First-principles data

## In-Ga-O in the amorphous phase (In:Ga at. ratio 1:2), In atom (with a share of the trapped electrons; neighbours O at 2.06, 2.28, 2.43 and 2.48 Å; nearest metal Ga at 2.70 Å; 1.53 Å from the defect) at an O vacancy (charge 0; the missing O was bonded to 1 In and 2 Ga; nearest metals Ga at 1.5 Å, In at 1.5 Å, Ga at 2.5 Å, Ga at 3.3 Å and In at 3.4 Å)
HSE06 ΔSCF on r²SCAN geometries results
remark: not checked against measurements; a learned potential made the glass
In 3d chemical shift in binding energy, referenced to the average of all In sites in the defect-free film: -0.16 eV

## amorphous In-Ga oxide (In:Ga = 2:1), In atom (with a share of the trapped electrons; neighbours O at 2.10, 2.13, 2.17 and 2.24 Å; nearest metal In at 2.99 Å; 2.02 Å from the defect) at an O vacancy (charge 0; the missing O was bonded to 3 In; nearest metals In at 1.7 Å, In at 2.0 Å, In at 2.2 Å, In at 3.2 Å and In at 3.3 Å)
r²SCAN ΔSCF results
remark: not checked against measurements; a learned potential made the glass
In 3d chemical shift in binding energy, referenced to the average of all In sites in the defect-free film: 0.03 eV

## In-Ga-Zn oxide (amorphous, 3:1:1 metal atomic ratio), In atom (with a share of the trapped electrons; neighbours O at 2.07, 2.24, 2.25 and 2.36 Å; nearest metal Zn at 2.56 Å; 3.49 Å from the defect) at interstitial H (charge -1; as a hydroxyl; nearest metals Zn at 2.6 Å, In at 2.9 Å, In at 2.9 Å, Ga at 3.0 Å and In at 3.1 Å)
r²SCAN ΔSCF results
remark: not checked against measurements; a learned potential made the glass; it may ionize in a larger cell; metals trap two of the electrons, and in HSE06 such forms are almost never as stable as charge +1; without the cell's charged background, about 0.2 eV higher per unit of positive charge
In 3d chemical shift in binding energy, referenced to the average of all In sites in the defect-free film: -0.57 eV

## In-Ga-Zn oxide (amorphous, 4:1:1 metal atomic ratio), In atom (with a share of the trapped electrons; neighbours O at 2.16, 2.16, 2.21, 2.23 and 2.26 Å; nearest metal Ga at 2.93 Å; 3.87 Å from the defect) at interstitial H (charge -1; as a hydroxyl; nearest metals In at 2.4 Å, Ga at 2.5 Å, In at 2.5 Å, In at 2.6 Å and Zn at 2.7 Å)
r²SCAN ΔSCF results
remark: not checked against measurements; a learned potential made the glass; it may ionize in a larger cell; metals trap two of the electrons, and in HSE06 such forms are almost never as stable as charge +1; includes a lasting rearrangement of the glass; without the cell's charged background, about 0.2 eV higher per unit of positive charge
In 3d chemical shift in binding energy, referenced to the average of all In sites in the defect-free film: -0.60 eV

## In-Ga-O in the amorphous phase (In:Ga at. ratio 3:1), In atom (neighbours O at 2.08, 2.14, 2.19, 2.22, 2.22 and 2.23 Å; nearest metal In at 3.15 Å; 2.58 Å from the defect) at interstitial H (charge +1; as a hydroxyl; nearest metals In at 2.6 Å, In at 2.6 Å, In at 2.6 Å, In at 2.8 Å and In at 3.2 Å)
HSE06 ΔSCF on r²SCAN geometries results
remark: not checked against measurements; a learned potential made the glass; includes a lasting rearrangement of the glass; without the cell's charged background, about 0.2 eV higher per unit of positive charge
In 3d chemical shift in binding energy, referenced to the average of all In sites in the defect-free film: -0.31 eV

## amorphous In-Zn oxide (In:Zn = 2:1), In atom (with a share of the trapped electrons; neighbours O at 2.08, 2.10, 2.17 and 2.27 Å; nearest metal In at 2.77 Å; 3.09 Å from the defect) at interstitial H (charge -1; as a hydroxyl; nearest metals Zn at 2.4 Å, Zn at 2.5 Å, In at 2.7 Å, In at 2.8 Å and In at 3.0 Å)
r²SCAN ΔSCF results
remark: not checked against measurements; a learned potential made the glass; metals trap two of the electrons, and in HSE06 such forms are almost never as stable as charge +1; includes a lasting rearrangement of the glass; without the cell's charged background, about 0.2 eV higher per unit of positive charge
In 3d chemical shift in binding energy, referenced to the average of all In sites in the defect-free film: -0.34 eV

## In-Ga-O in the amorphous phase (In:Ga at. ratio 1:5), In atom (with a share of the trapped electrons; neighbours O at 2.16, 2.16, 2.22 and 2.35 Å; nearest metal Ga at 2.66 Å; 5.17 Å from the defect) at interstitial H (charge -1; as a hydroxyl; nearest metals Ga at 2.5 Å, In at 2.7 Å, Ga at 2.7 Å, Ga at 2.9 Å and Ga at 2.9 Å)
HSE06 ΔSCF on r²SCAN geometries results
remark: not checked against measurements; a learned potential made the glass; metals trap two of the electrons, and in HSE06 such forms are almost never as stable as charge +1; without the cell's charged background, about 0.2 eV higher per unit of positive charge
In 3d chemical shift in binding energy, referenced to the average of all In sites in the defect-free film: -0.43 eV

## In-Ga-Zn oxide (amorphous, 1:4:1 metal atomic ratio), In atom (neighbours O at 2.04, 2.10, 2.11, 2.12 and 2.22 Å; nearest metal Ga at 3.09 Å), defect-free, quenched sample 3
r²SCAN ΔSCF results
remark: not checked against measurements; a learned potential made the glass
In 3d chemical shift in binding energy, referenced to the average of all In sites in the defect-free film: -0.03 eV

## amorphous In-Ga-Zn oxide (In:Ga:Zn = 2:1:1), random atom, defect-free
r²SCAN ΔSCF results
remark: not checked against measurements; a learned potential made the glass
mean In 3d core-level binding-energy shift over 16 sites (relative to the In mean in the defect-free film): -0.04 eV
XPS binding-energy shift of In 3d from the indium average in the defect-free film (lowest value among 16 sites): -0.61 eV
highest In 3d core-level shift among 16 sites, relative to the mean In 3d binding energy of the defect-free film: 0.73 eV
site-to-site variation (1σ) in the In 3d core-level shift across 16 sites: 0.31 eV
average In 3d chemical shift for indium bonded to 5 O (7 sites, relative to the mean indium binding energy in the defect-free film): 0.08 eV
average In 3d chemical shift for indium bonded to 6 O (9 sites, relative to the mean indium binding energy in the defect-free film): -0.13 eV

## In2O3 with an amorphous structure, In atom (neighbours O at 2.16, 2.19, 2.21, 2.24 and 2.36 Å; H at 1.94 Å; nearest metal In at 2.96 Å; 1.94 Å from the defect) at interstitial H (charge -1; as H on metal; nearest metals In at 1.9 Å, In at 2.1 Å, In at 2.9 Å, In at 3.3 Å and In at 3.4 Å)
HSE06 ΔSCF on r²SCAN geometries results
remark: not checked against measurements; a learned potential made the glass; usually not the lowest form at this charge; without the cell's charged background, about 0.2 eV higher per unit of positive charge
In 3d chemical shift in binding energy, referenced to the average of all In sites in the defect-free film: -0.02 eV

## In-Zn-O in the amorphous phase (In:Zn at. ratio 5:1), In atom (neighbours O at 2.07, 2.10, 2.12, 2.14 and 2.19 Å; nearest metal In at 3.14 Å; 2.56 Å from the defect) at interstitial H (charge +1; as a hydroxyl; nearest metals Zn at 2.5 Å, In at 2.6 Å, In at 2.6 Å, In at 3.0 Å and Zn at 3.2 Å)
HSE06 ΔSCF on r²SCAN geometries results
remark: not checked against measurements; a learned potential made the glass; without the cell's charged background, about 0.2 eV higher per unit of positive charge
In 3d chemical shift in binding energy, referenced to the average of all In sites in the defect-free film: 0.22 eV

## amorphous InGaZnO4 of low density (4.75 g/cm³), metal with a share of the trapped electrons at an O vacancy holding one H (charge -1; with two electrons trapped on metals)
r²SCAN ΔSCF results
remark: not checked against measurements; a learned potential made the glass; without the cell's charged background, about 0.2 eV higher per unit of positive charge; most sites may ionize in a larger cell; some sites aren't minima in HSE06; some sites include a lasting rearrangement of the glass; most sites are probably less stable than at charge +1
average In 3d chemical shift for indium bonded to 5 O (3 sites, relative to the mean indium binding energy in the defect-free film): -0.44 eV